* C5H7O2Tl (Iba2): r2SCAN+rVV10 thallium 6s occupation number per atom 1.8, occupied Tl 6s band center relative to the valence band maximum -2.78 eV, thallium 6p occupation number per atom 0.6, occupied Tl 6p band center relative to the valence band maximum -3.21 eV, hydrogen 1s occupation number per atom 0.6, occupied H 1s band center relative to the valence band maximum -5.04 eV
* C6H4N2O10Zn (C2/c): r2SCAN+rVV10 zinc 3d occupation number per atom 10, occupied Zn 3d band center relative to the valence band maximum -4.02 eV, carbon 2p occupation number per atom 2.2, occupied C 2p band center relative to the valence band maximum -5.59 eV, oxygen 2p occupation number per atom 4.6, occupied O 2p band center relative to the valence band maximum -3.82 eV
* TiFe2Te3 (P2_1/m): r2SCAN+rVV10 iron 3d occupation number per atom 6.7, mean energy of the filled iron 3d states measured from the Fermi level -2.94 eV, titanium 3d occupation number per atom 2.9, mean energy of the filled titanium 3d states measured from the Fermi level -1.98 eV, tellurium 5s occupation number per atom 1.8, mean energy of the filled tellurium 5s states measured from the Fermi level -11.65 eV
* C6H6Cl2CuN4 (P2_1): r2SCAN+rVV10 copper 3d occupation number per atom 9.3, occupied Cu 3d band center relative to the valence band maximum -2.26 eV, carbon 2p occupation number per atom 2.6, occupied C 2p band center relative to the valence band maximum -5.63 eV, nitrogen 2p occupation number per atom 3.6, occupied N 2p band center relative to the valence band maximum -5.96 eV